* Sc<sub>2</sub>TaBC in C2: DFT-r2SCAN density of states within about 0.4 eV of the Fermi energy 0.491 states/eV per atom, G<sub>H</sub> 86.96 GPa, modulus of elasticity (Hill average) 211.4 GPa, ΔH<sub>mix</sub> relative to Sc<sub>2</sub>TaC<sub>2</sub> (C2/c) and Sc<sub>2</sub>TaB<sub>2</sub> (C2/c) -7.546 meV/atom, ν (Hill average) 0.216, longitudinal wave velocity of the polycrystalline aggregate 6.162 km s⁻¹